Computed values

| Formula | Case | Method | Remark | Log10 of the reaction probability per collision from the gas (300 °C, if the layer doesn't block it) |
|---|---|---|---|---|
| reaction Ir(C2H4)2(acac)* → Ir(C2H4)2* + acac* on Ir(211) precovered with 6.6 CH3 per nm² | 1.82 nm² cell, acac: acetylacetonate | harmonic transition-state theory on r2SCAN+rVV10//rev-vdW-DF2 | the same calculation in rev-vdW-DF2 missed its lab check on clean surfaces' barriers; the barrier may be far too high, as the path may not begin at the reactant's lowest pose; any barrier to entering the layer is left out; DFT didn't follow the whole path; may be too fast, as any rise to the separated fragments isn't counted | -4.2 |
| reaction Rh(EtCp)(cod)* → Rh(cyclo[CH2CH2CHCHCH2CHCHCH])(EtCp)* + H* on Rh(111) precovered with 5.7 NH per nm² | 1.57 nm² cell, cod: 1,5-cyclooctadiene | harmonic transition-state theory on r2SCAN+rVV10//rev-vdW-DF2 | the same calculation in rev-vdW-DF2 missed its lab check on clean surfaces' barriers; any barrier to entering the layer is left out; the slab's lower magnetic state isn't used; may be too fast, as any rise to the separated fragments isn't counted | -1.5 |